Simulation summary

When a surface Zn atom (bonded to 2 O, and to C of the adsorbate; 1.4 Å below the adsorbate-free surface's top heavy atom) beside the adsorbed product of the step AlMe2* → AlMe* + Me* (earlier: AlMe3 monomer dissociates at its bond to Me) on bare non-crystalline InGaZnO₄ (surface concentration Γ = 0.86 nm⁻²) is calculated with r²SCAN ΔSCF on r²SCAN+rVV10 geometries (remark: its lab check passed, but had no case like this; one small patch, and a learned potential made the glass; its calibration, in a metal, may not carry over; the product may have lower forms), the binding energy Eb of the zinc 2p3/2 level with respect to the vacuum level of the surface without adsorbates (calibrated to one measured line) is 1027.49 eV. We ran HSE06 ΔSCF on r²SCAN+rVV10 geometries on a surface Zn atom (bonded to 3 O, and to Cl of the adsorbate; 1.3 Å below the adsorbate-free surface's top heavy atom) beside reacted SiCl4 (split into Cl3Si (on O) and Cl (on Zn)) on hydroxylated wurtzite ZnO(0001), with 5.6 bridging OH per nm² (coverage 0.92 per nm²) (remark: its lab check passed, but had no case like this; the slab has an unscreened polarization field; the slab's own field lowers the top's lines by roughly 0.2 eV against the substrate's; its calibration, in a metal, may not carry over; other products may be lower) and found that its binding energy Eb of the zinc 2p3/2 level with respect to the vacuum level of the surface without adsorbates (calibrated to one measured line) is 1024.14 eV. We ran RPBE ΔSCF on r²SCAN+rVV10 geometries on a Zn atom (in CH3Zn; bonded to C, and to 3 Rh of the surface) of reacted ZnMe2 (split into CH3Zn (on Rh) and CH3 (on Rh)) on clean (111) surface of rhodium (surface concentration Γ = 1.01 nm⁻²) (remark: its lab check passed, but had no case like this; its calibration, in a metal, may not carry over; other products may be lower) and found that its EB(Zn 2p3/2) (EF = 0, calibrated to one experimental line) is 1020.79 eV.